DFT results

ωB97M-V//ωB97X-D3(BJ) run on gas-phase dissociation ClNO2⁺ (in loosely held pieces) → ClNO + O⁺ (remark: not checked against measurements; unsure, as CCSD(T) disagrees) finished: dissociation energy at 0 K = 5.93 eV
ωB97X-D3(BJ) run on gaseous SrS, name: strontium monosulfide finished: zero-point energy = 0.027 eV, harmonic wavenumber = 439 cm-1
HSE06 + transition-state theory with r2SCAN prefactors run on interstitial H in non-crystalline In-Zn oxide of metal ratio In:Zn = 1:3, 153-atom sample no. 1 (remark: a learned potential made the glass; the activation energy is too high, to judge by measurements) finished: log10 of the defect's diffusivity in cm²/s (charge +1, at 100 °C) = -16.7, log10 of the defect's diffusivity in cm²/s (charge +1, at 200 °C) = -13.4, log10 of the defect's diffusivity in cm²/s (charge +1, at 300 °C) = -11.3, log10 of the defect's diffusivity in cm²/s (charge +1, at 400 °C) = -9.9
r2SCAN+rVV10 run on clean Si(001)-2×1, with its top layer of As, reaction GaCH3(g) → GaCH3* (adsorption of a growth species), 2.36 nm² cell (remark: a bond of the slab itself opens) finished: change in the cell's outward dipole (with the molecule adsorbed, from the slab before adsorption) = 0.23 e Å
transition-state theory on optB88-vdW//r2SCAN+rVV10 run on amorphous Al2O3 with 7.2×10¹⁴ OH/cm², butanal adsorbed, 1.11 nm² cell (remark: not checked against measurements; includes a surface proton's move; one patch of a glass that a learned potential made; the slab has a lower form) finished: Arrhenius activation energy of molecular desorption (250 °C) = 1.06 eV, log10 of the rate constant of molecular desorption in s⁻¹ (150 °C) = 5.3, log10 of the rate constant of molecular desorption in s⁻¹ (250 °C) = 7.8, log10 of the rate constant of molecular desorption in s⁻¹ (350 °C) = 9.4, log10 of the rate constant of molecular desorption in s⁻¹ (450 °C) = 10.5
HSE06 on r2SCAN geometries run on tin-doped SiGe (F-43m) with a dopant concentration of 3.7×10²⁰ atoms/cm³ (1.56% of the germanium replaced), ordered alloy, periodic array of neutral dopants, at the undoped r2SCAN lattice, no spin-orbit coupling (remark: not checked against measurements) finished: number of free carriers per dopant in the host's bands = 0.00, computed band gap of the undoped host = 1.092 eV, computed gap between the doped cell's filled and empty bands (at the sampled k-points) = 1.080 eV
ωB97M(2) with measured sublimation enthalpies run on reaction Rh(Me-amd)(CO)2(g) + NH3(g) → Rh(s) + 3 HCN(g) + 2 CO(g) + 5/2 H2(g) + CH4(g), Me-amd: N,N'-dimethylacetamidinate (remark: the same calculation in ωB97M-V missed its lab check) finished: reaction enthalpy at 298 K = 4.14 eV
r2SCAN with a full core hole run on amorphous indium-zinc oxide (1:1 In:Zn), O atom (neighbours In at 2.12 Å (which has 6 O), In at 2.13 Å (6 O), In at 2.15 Å (6 O), In at 2.57 Å (5 O)), defect-free, quenched sample 2, 1 eV broadening, energy scale calibrated to ZnO's measured peak (remark: not checked against measurements; a learned potential made the glass) finished: peak cross-section of the O K-edge absorption (1st of 2 peaks) = 0.94 Mb, peak cross-section of the O K-edge absorption (2nd of 2 peaks) = 0.97 Mb
r2SCAN + Boltzmann transport with electron-phonon scattering run on L21 Cu2ScAl (remark: this method missed its lab check on Hall coefficients for a constant mean free path; may not be converged) finished: ordinary weak-field Hall coefficient at 295 K (negative if electron-like) = 0.274 ×10⁻¹⁰ m³/C, phonon-limited Hall mobility at 295 K = 2.1 cm²/(V s)
rev-vdW-DF2 with HSE06 band edges run on zinc-blende GaSb in F-43m, S on Sb's site, with the pure elements as reservoirs (remark: an unsure finite-size correction; not checked against measurements) finished: formation energy with Fermi level in mid gap = -0.18 eV, most stable charge with Fermi level in mid gap = 1 e
r²SCAN run on Ti-doped Σ3 (112)[1-10] symmetric tilt grain boundary in bcc Mo, one solute atom per 0.73 nm² (remark: not checked against measurements) finished: free-surface segregation energy from a substitutional site in bulk Mo (negative if bound) (solute at its most stable site on either fracture surface) = 0.00 eV
LC-ωPBE-D3(BJ)/SMD//B3LYP-D4 with no outer waters run on the aqueous conversion of [Ta(C2H4NO2)(OH)4] (distorted octahedral, singlet, ligand bound by 1 O on N and 1 carbonyl O, protonated at amide N) to [TaO(C2H4NO2)(OH)2(H2O)] (octahedral, singlet, ligand bound by 1 O on N and 1 carbonyl O, protonated at amide N), balanced by liquid water; ligand, in any protonation state: acetohydroxamate (remark: not checked against measurements) finished: standard Gibbs energy change at 25 °C = 6.3 kJ/mol
r²SCAN run on tungsten in Im-3m, freestanding 1.11-nm-thick (100)-oriented thin film, 7 atomic layers (remark: this method missed its lab check on elements' work functions; the relaxation wasn't fully converged; magnetic here, unlike the bulk, perhaps spuriously) finished: work function = 4.08 eV
RPBE run on Cl at the Cu(111)/C-terminated 3C-SiC(-1-1-1) coincidence interface, one solute atom per 0.72 nm², matched at 13:9 surface cells, rotated by 13.9°, SiC strained by -1.4% and -1.4% (remark: the same calculation in r2SCAN missed its lab check; an idealized interface, with no sites tried inside the SiC; includes a transfer of charge that parted faces wouldn't have) finished: Rice-Wang change in the work of separation per solute atom (negative if embrittling) (solute on the SiC fracture surface) = -2.76 eV
ωB97M-V//ωB97X-D3(BJ) run on the gas-phase dissociative electron attachment e⁻ + Ge(NH2)4 → Ge(NH2)3 + NH2⁻ (remark: not checked against measurements) finished: thermochemical threshold energy at 0 K = 3.09 eV
r2SCAN+rVV10 run on otherwise H-passivated 4H-SiC(000-1), reaction SiH4(g) → SiH3* + H* (dissociative adsorption) at two neighbouring top atoms (bare C and bare C), 0.98 nm² cell (remark: this method missed its lab check on barriers; a spin crossing wasn't calculated; its electronic state is in doubt) finished: activation barrier (from the adsorbed state) = 0.27 eV, transition-state energy (relative to the separated reactants) = 0.01 eV, reverse barrier = 4.33 eV, overall barrier (largest rise from any state to a later one) = 0.27 eV
r2SCAN+rVV10 run on SiH2(NHtBu)2 adsorbed on hydroxylated monoclinic HfO2(-111), with 2.3 terminal OH and 2.3 bridging OH per nm², coverage 0.76 per nm², intact finished: deformation energy of the surface = 1.33 eV, deformation energy of the adsorbate = 3.98 eV, interaction energy of the deformed adsorbate and surface = -7.02 eV, nonlocal dispersion term of the adsorption energy = -0.94 eV
r²SCAN run on all-(111) fcc Cu/rock-salt TiN/fcc Cu junction with 11 atomic planes of N-terminated TiN, listed from the bottom up, matched at 13:9:13 surface cells, strained by up to 1%, each crystal's close-packed rows turned from the last one's by 14° then 14°, the two leads aligned (remark: an idealized interface) finished: interlayer spacing (between the TiN and the upper Cu) = 1.76 Å, shortest N-Cu distance (between the TiN and the upper Cu) = 1.91 Å, shortest Ti-Cu distance (between the TiN and the upper Cu) = 2.78 Å
HSE06 on r2SCAN geometries run on amorphous InGaZnO4, O atom (neighbours Zn at 1.97 Å (which has 5 O), Zn at 2.00 Å (4 O), In at 2.12 Å (5 O), Ga at 2.18 Å (5 O); 3.47 Å from the defect) at an O vacancy (charge +1; the missing O was bonded to 2 In, 1 Ga and 1 Zn; nearest metals Zn at 2.2 Å, In at 2.3 Å, In at 2.3 Å, Ga at 2.5 Å and Zn at 3.3 Å) (remark: a learned potential made the glass; the structure isn't a minimum in HSE06; it may ionize in a larger cell; this form is never the stable one in HSE06) finished: net s spin on the atom (in its PAW sphere) = 0.007 electrons, net p spin on the atom (in its PAW sphere) = 0.054 electrons
r2SCAN-D4/SMD//B3LYP-D4 run on splitting of Zr(OH)2F-OZr(OH)3 (ZrO2 model cluster) at the Zr–O bond by H2O2 (its O–O bond remaining unbroken) under aqueous conditions, 3 further explicit waters, etchant at 1 mol/L, an alternative to the lowest path found, a path on which the metal first binds the new group (remark: this method missed its lab check; rough, as a constrained structure stands in for a saddle; the metal has fewer neighbors than in many solids, so may react far more easily than its film; the metal may hold too few waters; ωB97M-V's barriers on metals are below measured ones; forms with a further bridge, which can be much lower, were left out) finished: Gibbs energy barrier at 25 °C (largest rise from the reactants or any minimum reached first) = 93.1 kJ/mol
harmonic transition-state theory on RPBE//rev-vdW-DF2 run on Ta(CH3)3Cl2* + AlCl3* → Ta(CH3)3Cl* + AlCl4* on Al3Ta(110) (Al termination) (remark: the barrier may be too low, as DFT didn't follow the whole path) finished: log10 of the backward rate constant in s⁻¹ (300 °C, per site at unit coverages) = -1.1
r²SCAN run on c-silicon, interstitial Co paired with a C substitutional, charge 0, C2v symmetry, local vibrational mode: the 2nd highest of 3 found about its light atoms (remark: further local modes may be missing) finished: isotope shift of the harmonic wavenumber (¹³C in place of ¹²C at the defect's C) = -19.9 cm-1, isotope shift of the harmonic wavenumber (³⁰Si in place of ²⁸Si at a Si 1.98 Å from the defect's C) = -2.1 cm-1
HSE06 on r2SCAN geometries run on 4H polytype of SiC (P6₃mc) in which arsenic occupies 1.56% of the silicon sites (7.6×10²⁰ dopants per cm³), periodic array of neutral dopants, site beside 4 C (quasi-cubic), at the undoped r2SCAN lattice, site symmetry 3m, no spin-orbit coupling (remark: not checked against measurements; another form is close in energy, and other methods may prefer it) finished: shift of the valence band edge on doping (aligned at the host's cores) = -0.023 eV, spectral weight kept by the valence band edge = 99 %, share of the valence band edge on As = 0.2 %, shift of the conduction band edge on doping (aligned at the host's cores) = -0.067 eV, spectral weight kept by the conduction band edge = 86 %, share of the conduction band edge on As = 3.1 %
PBEsol run on wurtzite ZnO with Na on 4.17% of the cation sites and Sc on 4.17% of the cation sites, stress-free, one quasi-random Zn44Na2Sc2O48 cell, single domain (remark: the same calculation in r2SCAN+rVV10 missed its lab check) finished: piezoelectric constant d33 = 14.5 pm/V, piezoelectric constant d31 = -6.9 pm/V, piezoelectric constant d15 = -13.2 pm/V, piezoelectric constant d33,f of a clamped film (along c) = 6.89 pm/V